formula, symmetry, case, functional, DOS within ~0.2 eV of EF [states/eV per atom]
HfTiGeSi3, -, "(100) film, about 9 Å thick (on the ordered crystal's own axes)", DFT (PBE), 0.493
Pt2Al3, P-3m1, "(10-10) surface, 10.9 Å film", vdW-DF-cx, 0.287
CW, "P6₃/mmc, #194", -, DFT-LDA, 0.281
MnP-type NiSi, -, -, DFT (PBE), 0.257